First-principles data

KTh2SbTe3 in Cc by hybrid DFT (HSE06) => computed band gap 1.00 eV
In2HfSe4 in P3m1 by hybrid DFT (HSE06) => computed band gap 1.52 eV
Ba2SiO4 (barium orthosilicate) in P-3m1 by hybrid DFT (HSE06) => computed band gap 5.52 eV
FeCoB in Fmmm by DFT (r2SCAN) => computed band gap 0.00 eV